Computed values

r2SCAN on r2SCAN+rVV10 geometries run on pristine p(2×2)-reconstructed Si(100) with buckled dimers, surface Si atom (bonded to H and 3 Si; 0.2 Å below the adsorbate-free surface's top heavy atom) beside reacted SiH4 (split into SiH3 (on Si) and H (on Si)), coverage 0.85 per nm² (remark: other products may be lower) finished: ground-state Bader charge of Si = 0.64 e, Bader charge of Si with the core hole (hole charge included) = -0.65 e